trigonal ScGaBN3 (P3m1) by GGA-PBE → direction-averaged hole mass mh (harmonic mean) 0.654 m₀
monoclinic MnCdSe2 (Pm), (100) in-plane biaxial strain of +2% by GGA-PBEsol (remark: doubtful) → direction-averaged hole mass mh (harmonic mean) 0.368 m₀